Simulation summary

At the r²SCAN+rVV10 level, Co substituting for Ru in RuPdGa2 (Fm-3m) (1 in 8) shows a mean density of states in a window of roughly ±0.4 eV centred on EF of 0.405 states/eV per atom, a spin polarization ratio near the Fermi energy of 1.21 % and a maximum atom-resolved spin moment of 1.508 μB. At the DFT (r2SCAN) level, AlB2Mg2Rh5 (#127) shows a mean density of states in a window of roughly ±0.4 eV centred on EF of 0.262 states/eV per atom. According to DFT (PBEsol), a neutral Ni-on-Ti antisite in MgTiNi4 (F-43m) (24-atom cell) has a mean density of states in a window of roughly ±0.4 eV centred on EF of 1.014 states/eV per atom. At the optB88-vdW level, a substitutional Mg impurity at the Ta site in tantalum diboride (TaB2) (#164) (1 in 18) shows a mean density of states in a window of roughly ±0.4 eV centred on EF of 0.306 states/eV per atom.